Formula	Method	RPBE adsorption energy of N [eV]
alpha-La2S3(100) surface	RPBE	1.96